DFT results

Task: estimate the r2SCAN+rVV10 result for CdAg2GeSe4 [I-4].
Answer: E_f -0.35 eV per atom

Q: What does r2SCAN+rVV10 give for Zn2ScTe4 (zinc scandium telluride) [R-3m]?
A: The E_f is -0.70 eV per atom.

Q: What does r2SCAN give for ZrWTeO8 [C2]?
A: The E_f is -2.18 eV per atom.

Measurements on SO3 (β, P21/c) find a formation enthalpy of -454.5 kJ/mol (298 K).
Q: What does r2SCAN give for SO3 [P212121]?
A: The E_f is -1.12 eV per atom.

Task: estimate the r2SCAN result for LuBiO4 (lutetium bismuth oxide) [P2/c].
Answer: E_f -2.18 eV per atom

Task: estimate the r2SCAN+rVV10 result for β-P4S3I2.
Answer: E_f -0.15 eV per atom

Task: estimate the HSE06 result for Sn2Al2MgCaN6 [Cm].
Answer: E_f -0.73 eV per atom

Q: What does r2SCAN give for the La-Ni-Cu compound La2NiCu2 [Cmcm]?
A: The E_f is -0.21 eV per atom.

Q: What does r2SCAN give for InBeSiN3 [Cc]?
A: The E_f is -0.90 eV per atom.

Q: What does r2SCAN+rVV10 give for Si2C2O3F6 [P321]?
A: The E_f is -2.13 eV per atom.

Q: What does r2SCAN give for the Ni-Rh compound Ni4Rh [I4/m]?
A: The E_f is 0.00 eV per atom.

Task: estimate the r2SCAN result for MoB2O6 [Pnma].
Answer: E_f -2.29 eV per atom